rev-vdW-DF2 predicts that the band of the Si-O stretch of OH bonded to Si (the lower in wavenumber of 2 such; one mode per cell) at the reacting site before the step O-Mo(NMe2)3* → O-MoH(NMe2)2* + MeN=CH2 (earlier: Mo(NMe2)4 binds at O-H and loses NMe2 as HNMe2) on hydroxylated α-cristobalite SiO2(101) (single silanols, 4.9 OH/nm²) (1.6 nm² cell) has a mean length of the stretching bonds of 1.646 Å.